Calculated properties

MgZrIrGa (F-43m) by evGW0@r²SCAN -> calculated direct band gap 1.424 eV
BaAg2HfS4 (I222) by PET-OMat-S+D3(BJ) (machine-learned potential) -> enthalpy of formation -1.21 eV/atom
In₅GaN₆ (C222) by PET-MAD-S 1.6 (machine-learned potential) -> atomic volume 14.8 Å³ per atom
InAg₄Sn (C2/m), in the unit cell of AuAg₄Sn by r2SCAN -> density of electronic states g(E) within roughly 0.2 eV on either side of the Fermi level 0.285 states/eV per atom
Ta₂VN₃ (Amm2) by PBEsol -> enthalpy of formation -1.29 eV/atom
B₄PAs₂Sb (Pmm2), (100) in-plane biaxial strain of -0.5% by PET-OMat-S (machine-learned potential) -> average lattice thermal conductivity at 300 K 188.2 W m⁻¹ K⁻¹, mean κ_lat of the monoisotopic crystal at T = 300 K 216.7 W m⁻¹ K⁻¹
Co3NiSi8 (Pm-3m), +4.5% biaxial strain in the (110) plane, other dimensions held by r2SCAN -> resistivity ρ at 300 K 13.0 μΩ-cm
V₈Cr₃W (C2/m) by PBEsol -> K_0 224 GPa
BaAu₂SnS₂Se₂ (C2) by PET-OMAD-S (machine-learned potential) -> K_0 31 GPa
HfWRuC (P6̄m2), in the unit cell of TiWRuC by OFR2 -> density of electronic states g(E) within roughly 0.2 eV on either side of the Fermi level 0.427 states/eV per atom
Al₂B₆N₅P₃ (P3m1), (0001) in-plane biaxial strain of -4.5% by r2SCAN -> a-axis lattice constant 2.820 Å, c lattice constant 19.95 Å, mass density 3.406 g cm⁻³, average nearest-neighbor distance ⟨d_NN⟩ 1.678 Å, shortest bond length from N to its first coordination sphere 1.545 Å, first-shell N bond distance (max.) 1.849 Å
La₂Zn₂Sn (Immm) by PBEsol -> resistivity ρ at 300 K 74.0 μΩ-cm